DFT results

Q: What does PBEsol give for CdSn₅P₄ (space group I4/m)?
A: The volume is 22 Å3/atom.

Task: estimate the r2SCAN+rVV10 result for LiLaI₂ (space group R-3m).
Answer: volume 29 Å3/atom